compound, symmetry, case, method, remark, result
MnCo6Pt, P4/mmm, +1% uniaxial strain along [110], PBEsol, doubtful, DOS within ~0.2 eV of EF 1.143 states/eV per atom; spin polarisation of the electronic states near the Fermi level -55.13 %; maximum spin magnetic moment on a single atom 2.516 μ_B; energy difference ΔE with respect to the unstrained lattice 1.271 meV/atom; uniaxial tensile stress (negative in compression) 3.449 GPa
In2AsP, P3m1, -1% biaxial strain in the (0001) plane, PBEsol, -, mean atomic volume 26.4 Å^3/atom
zirconium titanium nitride (ZrTi3N4), Pm-3m, +2% axial strain along [001] at fixed cross-section, LDA (VWN), -, DOS within ~0.2 eV of EF 0.427 states/eV per atom
CdPbSeTe, R3m, -, LDA, -, theoretical energy band gap 0.75 eV